Calculated properties

c-Si, K_i defect by HSE06 + a hydrogenic model with r2SCAN's band mass (remark: a lower state may be missing; this method missed its lab check) -> transition level above valence band (+1/0) 1.11 eV, transition level below conduction band (+1/0) 0.03 eV; vs experimental value: Si (Fd-3m): defect level below the conduction band = 0.1 eV (for K, donor, interstitial, ion-implanted, annealed 670 C), defect level below the conduction band = 0.073 eV (for K, donor, interstitial, implanted, annealed 620 C)
H dissociation step AlH(N(CH3)2)(ad) → Al(N(CH3)2)(ad) + H(ad) on the Al/Rh-terminated RhAl(110) slab by harmonic transition-state theory on rev-vdW-DF2 (remark: this method missed its lab check on barriers) -> log10 of the forward rate constant in s⁻¹ (200 °C) 13.0, log10 of the forward rate constant in s⁻¹ (300 °C) 13.1, log10 of the forward rate constant in s⁻¹ (400 °C) 13.1, log10 of the backward rate constant in s⁻¹ (300 °C, per site at unit coverages) 12.2